DFT results

tetragonal Ta3W2Ru (110) [P4/mmm, #123], 4.5 Å film by HSEsol (remark: doubtful) => density of states within about 0.2 eV of the Fermi level 0.821 states/eV per atom